We ran DFT-r2SCAN on HfTaN2 (space group R-3m) and found that its enthalpy of formation is -1.44 eV/atom. When the (0001) surface of BaNi9P5 (space group P63/mmc) (no spin) is calculated with DFT-r2SCAN, the electron work function is 3.38 eV. We ran DFT-HSE06 on Cs2RbAsTe3 (space group C2/c) and found that its calculated VBM–CBM gap is 1.37 eV. When NaIr2B2 (space group I4/mmm) is calculated with DFT-r2SCAN, the enthalpy of formation is -0.31 eV/atom. We ran PBEsol, with HSE06's band energies on ε-GaSe and found that its acoustic scattering fraction of the p-type resistivity ρ_ac/ρ (nearest 5%) is 10 %, its hole momentum relaxation time is 28 fs, its c-axis hole mobility (tetragonal, trigonal or hexagonal crystal) is 300 cm2/V·s, its hole mobility μ_h along the most favorable axis, calculated with full matrix elements is 300 cm2/V·s, its abs(S) at n_h = 10¹⁸ cm⁻³ (same model) is 380 uV/K and its HSE06 valence-band density-of-states mass is 0.54 m_e. When Ca3ZnAl2Si3 (space group P-62m) (spin-orbit: if heavy) is calculated with isotropic Eliashberg theory in r²SCAN, the superconducting transition temperature from isotropic Eliashberg theory is 1.2 K. When GdCuO2 (space group P63/mmc) is calculated with DFT-r2SCAN, the volumetric mass density is 6.56 g/cm^3, the ΔE vs. competing phases is 21 meV per atom and the cohesive energy is 5.90 eV/atom. We ran DFT-r2SCAN on LuYInSbO7 (space group Imma) and found that its volumetric mass density is 7.29 g/cm^3 and its cohesive energy is 5.77 eV/atom. We ran Boltzmann equation in r²SCAN on BeSnP2 (space group I-42d) (temperature: 300) and found that its Tr(κ_L)/3 (r2SCAN, T = 300 K) is 35.7 W/(m·K), its smallest eigenvalue of the κ_L tensor at room temperature (r2SCAN-BTE) is 33.18 W/(m·K), its max-to-min anisotropy ratio of the phonon thermal conductivity at room temperature from r²SCAN BTE calculations is 1.11, its ⟨Γ/ω⟩ (phonon BTE, r2SCAN, 300 K) is 0.28 % and its off-diagonal fraction κ_OD/κ_L at room temperature (BTE, r2SCAN) is 0.39 %. We ran r²SCAN+rVV10 on the (10-17) surface of W2B3 (space group R-3m) and found that its electron work function is 4.51 eV. When HfTaZnGa4Ge (space group Pmm2) (spin-orbit: if heavy) is calculated with Ziman's formula (on r²SCAN's electron-phonon coupling, with PBEsol's spin-orbit correction), the temperature coefficient of the phonon-limited resistivity at room temperature (r2SCAN, with any spin-orbit correction) is 0.362 % per K. We ran DFT-r2SCAN on ErZr3Hg4 (space group Im-3m) and found that its bulk modulus K is 103 GPa. We ran Boltzmann equation in r²SCAN+rVV10 on gamma-FeO(OH) (space group Cmc2_1) (temperature: 300) (remark: without scattering by spins) and found that its mean κ_lat at room temperature obtained by solving the phonon Boltzmann equation with r2SCAN force constants is 12.68 W/(m·K), its κ_lat along the lowest-conductivity axis (T = 300 K, r2SCAN+rVV10) is 5.49 W/(m·K) and its max-to-min anisotropy ratio of the phonon thermal conductivity at room temperature from r²SCAN BTE calculations is 3.21. Experimentally, FeO(OH) (goethite, Pnma) has a thermal conductivity of 2.91 W/(m K) (polycrystal, 298 K). When CoIrSi4 (space group I4_1/amd) is calculated with DFT-PBEsol, the magnetic moment per atom is 0.00 Bohr magnetons per atom. We ran r²SCAN+rVV10 on a (0001) slab of KAu11Ga20 (space group P-3m1) (same facet, different termination) and found that its specific surface energy is 0.65 J m⁻². We ran DFT-r2SCAN on a (101) slab of FeNi2 (space group Immm) and found that its specific surface energy is 2.19 J m⁻². We ran r²SCAN+rVV10 on Be2SiTe4 (space group I-42m) and found that its bulk modulus K is 19 GPa. When Rb2MgI2Cl2 (space group I4/mmm) is calculated with r²SCAN+rVV10, the average volume per atom is 33.0 Å³/atom. When a (21-31) slab of NF3 (space group P6_3mc) is calculated with r²SCAN+rVV10, the specific surface energy is 0.09 J m⁻². We ran DFT-r2SCAN on MgCdInAsSe2 (space group P3m1) and found that its enthalpy of formation is -0.86 eV/atom. When In4SeS3 (space group Pm) is calculated with DFT-HSE06, the calculated VBM–CBM gap is 1.67 eV. When YNiBi (space group P6_3mc) (temperature: 300) is calculated with Boltzmann equation in PET-MAD, on a structure that the potential relaxed and DFT didn't (remark: without scattering by electrons), the lattice contribution to the thermal conductivity along b at room temperature (Boltzmann transport, ML interatomic potential) is 3.18 W/(m·K) and the κ_ph ∥ c (300 K, BTE, ML potential) is 2.92 W/(m·K). When Hf8O15 (space group P1) is calculated with DFT-HSE06, the calculated VBM–CBM gap is 2.39 eV. When CuNb2O6 (space group Pbcn) is calculated with Boltzmann equation in r²SCAN+U, the coherence fraction κ_C/κ_L at room temperature (r2SCAN+U, BTE) is 14.39 % and the average phonon linewidth-to-frequency ratio at room temperature from the Boltzmann transport equation with r2SCAN+U is 1.99 %.